* low quartz (O₂Si), gallium atom occupying a silicon lattice site (GaSi), charge +1, spin 1, about C1 symmetry, nucleus: Si with 4 O at 1.58 to 1.69 Å, 1.69 Å from the atom with the most spin, the higher in isotropic coupling's size of 2 such: DD-PBE0 on HSE06 geometries (remark: HSE06, which gave the structure, may spread the hole too far; the isotropic part lacks core polarization) ²⁹Si isotropic hf coupling (A_xx + A_yy + A_zz)/3 17.5 MHz, silicon-29 dipolar hyperfine coupling constant (A∥ − A_iso)/2 -0.45 MHz
* bare Mo(110), full inhibitor layer of butylamine (bound by BuNH2 → C4H10N* + ½ H2), 1.54 nm² cell, 5.9 molecules per nm²: rev-vdW-DF2//r²SCAN+rVV10 (remark: r2SCAN+rVV10 missed its lab check on layers' densities and losses) mean reaction energy, ΔE_rxn, per molecule -1.46 eV, adsorption reaction energy of the weakest-bound molecule in the layer (negative = exothermic) -1.16 eV
* tetragonal SrTiO3 in I4/mcm, vacancy of O next to a vacancy of Ti, charge -2, on the O site with 2 Ti at 1.96 Å and 4 Sr at 2.67 to 2.85 Å: DFT-r2SCAN (remark: such values missed their lab check, which had only other elements) Ti 2p initial-state CLS (binding-energy scale, perfect-crystal reference) of one atom at a distance of 3.9 Å from the defect centre -0.62 eV, mean initial-state Ti 2p binding energy shift of 3 atoms at 4.0 Å from the defect centre, relative to the pristine crystal -0.64 eV, Ti 2p initial-state CLS (binding-energy scale, perfect-crystal reference) of one atom at a distance of 4.9 Å from the defect centre -0.57 eV
* amorphous 3:1:1 indium-gallium-zinc oxide, random O atom, no defects introduced: r²SCAN with half a core hole (remark: such values missed their lab check; a learned potential made the glass) O K-edge XAS leading-edge position at a cross section of 0.25 Mb, averaged across the 5 absorbing atoms each bonded to 3 In, with 1 eV broadening and energies calibrated to the measured ZnO peak 530.98 eV, mean O K-edge absorption threshold energy over the 7 sites coordinated to 3 In and 1 Ga (defined at 0.25 Mb, 1 eV broadening, energy axis calibrated on the measured ZnO peak) 531.83 eV, O K-edge XAS leading-edge position at a cross section of 0.25 Mb, averaged across the 4 absorbing atoms each bonded to 4 In, with 1 eV broadening and energies calibrated to the measured ZnO peak 531.48 eV, center of gravity of the O K-edge absorption from 528 to 548 eV (mean of 32 sites, 1 eV broadening, energy scale calibrated to the measured ZnO peak) 538.60 eV, lowest O K-edge XAS centroid among 32 sites (528–548 eV window, 1 eV broadening, aligned to the experimental peak of ZnO) 537.95 eV, centre of gravity of the oxygen K-edge X-ray absorption from 528 to 548 eV, with 1 eV broadening and the energy scale set by the measured ZnO peak, largest of 32 site values 539.13 eV